formula	symmetry	theory	ρ [g/cm^3]	average nearest-neighbour interatomic distance [Å]	a-axis length [Å]	length of lattice vector c [Å]	average nearest-neighbor distance at the 6-coordinate Y site [Å]
GaInY2O6	#187	PBEsol	5.794	2.057	3.584	11.81	2.283